Calculated properties

Formula; Space group; System; Method; Result
HfNi4As2; P42/mnm; interstitial C; r2SCAN; "binding energy of a single interstitial C atom -2.32 eV; V(host + one C atom) − V(host) 12.7 Å3; change in total cell magnetisation on addition of one carbon atom 0.00 Bohr magnetons"
IrScSr4Sb2O12; R-3; -; r2SCAN; volume 12.9 Å³ per atom